Task: estimate the r2SCAN+SOC result for TaTi3CN (space group No. 44).
Answer: density of electronic states g(E) within roughly 0.2 eV on either side of the Fermi level 0.414 states/eV per atom

Q: What does PBEsol give for intermetallic Fe2Mn2Al (space group No. 166)?
A: The density of electronic states g(E) within roughly 0.2 eV on either side of the Fermi level is 1.112 states/eV per atom, the spin polarisation of the electronic states near the Fermi level is 45.54 %, the polycrystalline shear modulus in the Voigt-Reuss-Hill approximation is 102.2 GPa, the aggregate Young's modulus Y (VRH) is 265.1 GPa, the c11 is 414.3 GPa and the c12 is 139.5 GPa.

Task: estimate the HSE06 result for intermetallic Nb5Fe (space group No. 123) (+1.6% biaxial strain in the (001) plane).
Answer: density of electronic states g(E) within roughly 0.2 eV on either side of the Fermi level 0.867 states/eV per atom, spin polarisation of the electronic states near the Fermi level 3.54 %, maximum atom-resolved spin moment 2.922 Bohr magnetons, strain-induced change in total energy 6.339 meV/atom and half-trace of the in-plane stress tensor (compression negative) 3.439 GPa

Q: What does HSE06 give for intermetallic TaCu (space group No. 129)?
A: The density of electronic states g(E) within roughly 0.2 eV on either side of the Fermi level is 0.704 states/eV per atom and the average Fermi velocity is 4.208 10⁵ m/s.

Task: estimate the HSE06 result for intermetallic ZrMoV4 (space group No. 216).
Answer: density of electronic states g(E) within roughly 0.2 eV on either side of the Fermi level 1.071 states/eV per atom, c11 160.1 GPa, c12 218.3 GPa and c44 23.44 GPa

Q: What does MS2 give for HfPdGe (space group P63mc)?
A: The density of electronic states g(E) within roughly 0.2 eV on either side of the Fermi level is 0.263 states/eV per atom.

Task: estimate the AM05 result for Hf2Sn2O (hafnium tin oxide) (space group No. 123).
Answer: density of electronic states g(E) within roughly 0.2 eV on either side of the Fermi level 0.414 states/eV per atom

Q: What does rev-vdW-DF2 give for HfTiOS (space group No. 186)?
A: The density of electronic states g(E) within roughly 0.2 eV on either side of the Fermi level is 0.465 states/eV per atom.

Q: What does rVV10 give for ZrVS4 (space group Cm) (on the lattice of ZrMoS4)?
A: The density of electronic states g(E) within roughly 0.2 eV on either side of the Fermi level is 0.418 states/eV per atom, the spin polarisation of the electronic states near the Fermi level is 75.79 % and the maximum atom-resolved spin moment is 0.914 Bohr magnetons.

Q: What does HSEsol+SOC give for InSnSb (indium tin antimonide) (space group No. 186) (+2.4% uniaxial strain along [0001])?
A: The density of electronic states g(E) within roughly 0.2 eV on either side of the Fermi level is 0.347 states/eV per atom, the strain-induced change in total energy is 2.897 meV/atom and the σ (uniaxial, tension positive) is 1.376 GPa.

Q: What does r2SCAN+D3(BJ)-ATM give for Hf2ZnN (space group R-3m)?
A: The density of electronic states g(E) within roughly 0.2 eV on either side of the Fermi level is 0.348 states/eV per atom and the average Fermi velocity is 4.970 10⁵ m/s.

Task: estimate the HISS result for intermetallic TaRhCoCu (space group No. 216).
Answer: density of electronic states g(E) within roughly 0.2 eV on either side of the Fermi level 0.116 states/eV per atom

Q: What does PBEsol+SOC give for Sc2MnAuC (space group P4/mmm) (at 6 GPa) (remark: not the ground state)?
A: The density of electronic states g(E) within roughly 0.2 eV on either side of the Fermi level is 0.716 states/eV per atom, the maximum atom-resolved spin moment is 2.338 Bohr magnetons and the maximum absolute m_orb over all atomic sites is 0.037 Bohr magnetons.

Task: estimate the optB88-vdW result for NiCu2Zn3 (space group P4/mmm).
Answer: density of electronic states g(E) within roughly 0.2 eV on either side of the Fermi level 0.367 states/eV per atom

Q: What does r2SCAN+D3(BJ) give for 2H-TaSe2 (space group P63/mmc) (-1.6% uniaxial strain along [1-100])?
A: The density of electronic states g(E) within roughly 0.2 eV on either side of the Fermi level is 0.772 states/eV per atom, the strain-induced change in total energy is 2.592 meV/atom and the σ (uniaxial, tension positive) is -2.368 GPa.

Q: What does HSE06 give for intermetallic Y3Co2Ga (space group No. 123) (-0.75% biaxial strain in the (001) plane)?
A: The density of electronic states g(E) within roughly 0.2 eV on either side of the Fermi level is 0.403 states/eV per atom, the spin polarisation of the electronic states near the Fermi level is 4.32 %, the maximum atom-resolved spin moment is 1.685 Bohr magnetons, the strain-induced change in total energy is 1.130 meV/atom and the half-trace of the in-plane stress tensor (compression negative) is -1.008 GPa.

Task: estimate the WC result for ZrVN (zirconium vanadium nitride) (space group No. 156).
Answer: density of electronic states g(E) within roughly 0.2 eV on either side of the Fermi level 0.591 states/eV per atom and average Fermi velocity 2.064 10⁵ m/s

Task: estimate the PBEsol result for intermetallic Ag2CuIn (space group No. 44).
Answer: density of electronic states g(E) within roughly 0.2 eV on either side of the Fermi level 0.295 states/eV per atom, average Fermi velocity 11.80 10⁵ m/s, polycrystalline shear modulus in the Voigt-Reuss-Hill approximation 23.45 GPa, aggregate Young's modulus Y (VRH) 65.76 GPa, Drude plasma energy ħω_p averaged over directions 8.636 eV and orientation-averaged ρλ product 8.420 10⁻¹⁶ Ω m²

Q: What does HSE12s give for intermetallic NbIr5 (space group No. 65)?
A: The density of electronic states g(E) within roughly 0.2 eV on either side of the Fermi level is 0.395 states/eV per atom.

Q: What does LDA give for Cu3AsTe2Se2 (space group No. 5) (+1% uniaxial strain along [001])?
A: The density of electronic states g(E) within roughly 0.2 eV on either side of the Fermi level is 0.407 states/eV per atom.

Task: estimate the r2SCAN result for intermetallic MgPt2Ni (space group No. 65) (+2.25% shear strain between [010] and [100]).
Answer: density of electronic states g(E) within roughly 0.2 eV on either side of the Fermi level 0.618 states/eV per atom, average Fermi velocity 4.665 10⁵ m/s, spin polarisation of the electronic states near the Fermi level -46.18 %, maximum atom-resolved spin moment 0.878 Bohr magnetons, strain-induced change in total energy 2.441 meV/atom and σ_shear 2.436 GPa

Q: What does r2SCAN give for intermetallic ZrFe2Ga (space group No. 225)?
A: The density of electronic states g(E) within roughly 0.2 eV on either side of the Fermi level is 0.839 states/eV per atom, the average Fermi velocity is 2.501 10⁵ m/s, the spin polarisation of the electronic states near the Fermi level is -49.59 % and the maximum atom-resolved spin moment is 2.803 Bohr magnetons.

Q: What does HSE06 give for intermetallic AuCu3 (space group No. 139)?
A: The density of electronic states g(E) within roughly 0.2 eV on either side of the Fermi level is 0.221 states/eV per atom and the average Fermi velocity is 13.27 10⁵ m/s.

Q: What does PBEsol give for Ti3Si4 (titanium silicide) (space group No. 139) (on the lattice of W3Si4)?
A: The density of electronic states g(E) within roughly 0.2 eV on either side of the Fermi level is 0.879 states/eV per atom.

Task: estimate the mBEEF result for intermetallic Rh2CdPb3 (space group No. 69).
Answer: density of electronic states g(E) within roughly 0.2 eV on either side of the Fermi level 0.714 states/eV per atom

Q: What does r2SCAN give for Pb2FeWO6 (space group Fm-3m)?
A: The density of electronic states g(E) within roughly 0.2 eV on either side of the Fermi level is 0.206 states/eV per atom, the spin polarisation of the electronic states near the Fermi level is -100 % and the maximum atom-resolved spin moment is 3.795 Bohr magnetons.

Task: estimate the LDA result for intermetallic La2NiGa (space group No. 123).
Answer: density of electronic states g(E) within roughly 0.2 eV on either side of the Fermi level 0.781 states/eV per atom and average Fermi velocity 3.647 10⁵ m/s

Task: estimate the HSEsol result for intermetallic ZrAuAl (space group No. 186).
Answer: density of electronic states g(E) within roughly 0.2 eV on either side of the Fermi level 0.204 states/eV per atom

Q: What does AM05 give for ZrTi5O3 (zirconium titanium oxide) (space group No. 157)?
A: The density of electronic states g(E) within roughly 0.2 eV on either side of the Fermi level is 0.356 states/eV per atom.

Task: estimate the r2SCAN result for CsCl-type RhIn (space group Pm-3m) (+1.6% biaxial strain in the (110) plane, other dimensions held).
Answer: density of electronic states g(E) within roughly 0.2 eV on either side of the Fermi level 0.593 states/eV per atom, average Fermi velocity 4.112 10⁵ m/s, strain-induced change in total energy 9.500 meV/atom and half-trace of the in-plane stress tensor (compression negative) 5.483 GPa

Q: What does HSE06 give for L12 HfIr3 (+0.75% shear strain between [001] and [110])?
A: The density of electronic states g(E) within roughly 0.2 eV on either side of the Fermi level is 0.482 states/eV per atom, the average Fermi velocity is 6.156 10⁵ m/s, the strain-induced change in total energy is 0.634 meV/atom and the σ_shear is 1.767 GPa.

Task: estimate the r2SCAN result for MgScZr (space group P4/nmm).
Answer: density of electronic states g(E) within roughly 0.2 eV on either side of the Fermi level 0.837 states/eV per atom, Drude plasma energy ħω_p averaged over directions 3.321 eV, intraband plasma frequency ωp (E ∥ ab) 3.841 eV, Drude plasma frequency for light polarized along c 1.892 eV, orientation-averaged ρλ product 18.27 10⁻¹⁶ Ω m² and ab-plane ρ × λ 13.80 10⁻¹⁶ Ω m²